DFT results

crystal  symmetry  system  functional  remark  result
FeNiSbI  P3m1  same cell size and shape as FeNiSbBr  DFT (PBEsol)  -  electronic DOS in a window of about ±0.2 eV centered on the Fermi energy 0.931 states/eV per atom; mean magnitude of the group velocity on the Fermi surface 2.492 10⁵ m/s; spin polarization near E_F -24.24 %; highest spin magnetic moment among all atomic sites 0.836 Bohr magnetons
WMo  Cmmm  +4.5% (010) biaxial strain, out-of-plane dimension fixed  DFT (PBE)  -  electronic DOS in a window of about ±0.2 eV centered on the Fermi energy 0.572 states/eV per atom; mean magnitude of the group velocity on the Fermi surface 7.139 10⁵ m/s; strain-induced change in total energy 112.0 meV per atom; half-trace of the in-plane stress tensor (compression negative) 23.26 GPa
MgCuO₂  Amm2  -  vdW-DF-C09  -  electronic DOS in a window of about ±0.2 eV centered on the Fermi energy 0.410 states/eV per atom; mean magnitude of the group velocity on the Fermi surface 3.295 10⁵ m/s
SnAl₆  C2/m  -  DFT (PBE)  doubtful: the k-mesh, or the interpolation on it, may be too coarse  electronic DOS in a window of about ±0.2 eV centered on the Fermi energy 0.439 states/eV per atom
In₃Ga  Cmmm  -4.5% (100) biaxial strain, out-of-plane dimension fixed  DFT (PBE)  -  electronic DOS in a window of about ±0.2 eV centered on the Fermi energy 0.392 states/eV per atom
TaWAl₆  C2/m  -  r2SCAN+SOC  -  electronic DOS in a window of about ±0.2 eV centered on the Fermi energy 0.375 states/eV per atom
PbGe₂C  P3m1  -1% (0001) biaxial strain  DFT (LDA)  -  electronic DOS in a window of about ±0.2 eV centered on the Fermi energy 0.455 states/eV per atom; mean magnitude of the group velocity on the Fermi surface 5.585 10⁵ m/s
WVSe₄  P6̄m2  -1.5% [11̄00] uniaxial strain  vdW-DF-cx  -  electronic DOS in a window of about ±0.2 eV centered on the Fermi energy 0.252 states/eV per atom; spin polarization near E_F -29.21 %; highest spin magnetic moment among all atomic sites 0.943 Bohr magnetons
TaWMoRu  F4̄3m  +3% (001) biaxial strain, out-of-plane dimension fixed  LAK  -  electronic DOS in a window of about ±0.2 eV centered on the Fermi energy 0.675 states/eV per atom; mean magnitude of the group velocity on the Fermi surface 3.951 10⁵ m/s
hcp copper  -  +2.25% (101̄0) biaxial strain, out-of-plane dimension fixed  DFT (PBEsol)  -  electronic DOS in a window of about ±0.2 eV centered on the Fermi energy 0.333 states/eV per atom; mean magnitude of the group velocity on the Fermi surface 9.625 10⁵ m/s; strain-induced change in total energy 11.43 meV per atom; half-trace of the in-plane stress tensor (compression negative) 7.178 GPa
LiPd₂Mg  Fm3̄m  -  DFT (r2SCAN)  -  electronic DOS in a window of about ±0.2 eV centered on the Fermi energy 0.173 states/eV per atom; mean magnitude of the group velocity on the Fermi surface 11.48 10⁵ m/s; shear modulus (VRH average) 38.54 GPa; E_VRH 101.5 GPa; C11 124.7 GPa; C12 76.25 GPa
Ti₂Sn₂S₇Se  -  isolated sheet  DFT (PBE)  -  electronic DOS in a window of about ±0.2 eV centered on the Fermi energy 0.156 states/eV per atom